Simulation summary

| formula | case | functional | remark | result |
|---|---|---|---|---|
| underdense amorphous InGaZnO4 of density 5.53 g/cm³ | Zn atom (bonded to 4 O; 3.57 Å from the defect) at an O vacancy holding one H (charge +1; as H on metal; the missing O was bonded to 1 In and 2 Zn; nearest metals Zn at 1.5 Å, Zn at 1.6 Å, In at 2.5 Å, Ga at 2.9 Å and Zn at 3.4 Å) | r²SCAN | such values missed their lab check; a learned potential made the glass | ⁶⁷Zn NQCC (C_Q) 25.3 MHz; asymmetry parameter η of the electric field gradient tensor 0.37 |
| amorphous In-Zn oxide (In:Zn = 1:5) | Zn atom (bonded to 3 O and 1 H; to 4 O without the defect; 1.75 Å from the defect) at an O vacancy holding one H (charge +1; as H on metal; the missing O was bonded to 4 Zn; nearest metals Zn at 1.8 Å, Zn at 1.8 Å, Zn at 2.4 Å, Zn at 2.9 Å and Zn at 3.1 Å) | HSE06 on r2SCAN geometries | such values missed their lab check; a learned potential made the glass | ⁶⁷Zn NQCC (C_Q) 10.9 MHz |
| amorphous oxide with a metal composition of In:Ga:Zn = 1:1:2 | Zn atom (bonded to 4 O at 1.91 to 2.02 Å), quenched structure 1, no defects | LAK on r2SCAN geometries | such values missed their lab check; a learned potential made the glass; the sign means little, as η is near 1 | ⁶⁷Zn NQCC (C_Q) -22.9 MHz |
| a-InZnO (In:Zn = 1:3) | Zn atom (bonded to 4 O; 3.12 Å from the defect) at interstitial H (charge +1; as a hydroxyl; nearest metals Zn at 2.3 Å, Zn at 2.4 Å, Zn at 2.4 Å, Zn at 2.6 Å and Zn at 2.6 Å) | HSE06 on r2SCAN geometries | such values missed their lab check; a learned potential made the glass | ⁶⁷Zn NQCC (C_Q) -20.4 MHz |
| a-InZnO (In:Zn = 1:1) | Zn atom (neighbours O at 1.92, 1.96 and 2.00 Å; H at 1.69 Å; nearest metal Zn at 3.01 Å; 1.69 Å from the defect) at interstitial H (charge -1; as H on metal; nearest metals Zn at 1.7 Å, Zn at 1.8 Å, In at 2.2 Å, Zn at 3.3 Å and Zn at 3.3 Å) | HSE06 on r2SCAN geometries | such values missed their lab check; a learned potential made the glass; usually not the lowest form at this charge; includes a lasting rearrangement of the glass | ⁶⁷Zn NQCC (C_Q) 8.8 MHz; asymmetry parameter η of the electric field gradient tensor 0.82 |
| amorphous In-Ga-Zn oxide (In:Ga:Zn = 1:1:4) | Zn atom (bonded to 4 O; 3.63 Å from the defect) at an O vacancy holding one H (charge -1; as H on metal; the missing O was bonded to 4 Zn; nearest metals Zn at 1.9 Å, Zn at 2.1 Å, Zn at 2.1 Å, Zn at 2.8 Å and Zn at 3.0 Å) | HSE06 on r2SCAN geometries | such values missed their lab check; a learned potential made the glass; it may ionize in a larger cell; metals trap two of the electrons, and in HSE06 such forms are almost never as stable as charge +1 | ⁶⁷Zn NQCC (C_Q) 10.0 MHz |
| a-InZnO (In:Zn = 1:2) | Zn atom (bonded to 4 O at 1.85 to 2.05 Å), quenched structure 2, no defects | HSE06 on r2SCAN geometries | such values missed their lab check; a learned potential made the glass | ⁶⁷Zn NQCC (C_Q) -30.7 MHz |
| amorphous oxide with a metal composition of In:Ga:Zn = 1:3:6 | Zn atom (bonded to 4 O at 1.90 to 2.17 Å), quenched structure 1, no defects | r²SCAN | such values missed their lab check; a learned potential made the glass | ⁶⁷Zn NQCC (C_Q) 27.6 MHz; asymmetry parameter η of the electric field gradient tensor 0.58 |
| amorphous oxide with a metal composition of In:Ga:Zn = 1:2:1 | Zn atom (bonded to 5 O; 2.72 Å from the defect) at interstitial H (charge +1; as a hydroxyl; nearest metals Ga at 2.3 Å, Zn at 2.4 Å, Ga at 2.5 Å, Zn at 2.7 Å and Ga at 2.9 Å) | r²SCAN | such values missed their lab check; a learned potential made the glass | ⁶⁷Zn NQCC (C_Q) 29.3 MHz; asymmetry parameter η of the electric field gradient tensor 0.44 |
| amorphous oxide with a metal composition of In:Ga:Zn = 5:1:6 | Zn atom (bonded to 4 O; 3.90 Å from the defect) at interstitial H (charge -1; as H on metal; nearest metals Zn at 1.7 Å, In at 2.0 Å, In at 2.8 Å, In at 3.0 Å and Zn at 3.1 Å) | HSE06 on r2SCAN geometries | such values missed their lab check; a learned potential made the glass; usually not the lowest form at this charge | ⁶⁷Zn NQCC (C_Q) 9.7 MHz |
| amorphous oxide with a metal composition of In:Ga:Zn = 2:1:2 | Zn atom (bonded to 4 O; 2.79 Å from the defect) at interstitial H (charge -1; as a hydroxyl; nearest metals In at 2.6 Å, In at 2.6 Å, Zn at 2.7 Å, Zn at 2.8 Å and Zn at 3.0 Å) | r²SCAN | such values missed their lab check; a learned potential made the glass; it may ionize in a larger cell; metals trap two of the electrons, and in HSE06 such forms are almost never as stable as charge +1; includes a lasting rearrangement of the glass | ⁶⁷Zn NQCC (C_Q) 41.4 MHz; asymmetry parameter η of the electric field gradient tensor 0.26 |
| a-GaZnO (Ga:Zn = 1:5) | Zn atom (bonded to 3 O; 3.90 Å from the defect) at an O vacancy (charge +2; the missing O was bonded to 4 Zn; nearest metals Zn at 2.3 Å, Zn at 2.7 Å, Zn at 2.8 Å, Zn at 3.4 Å and Zn at 3.7 Å) | LAK on r2SCAN geometries | such values missed their lab check; a learned potential made the glass | ⁶⁷Zn NQCC (C_Q) 54.5 MHz |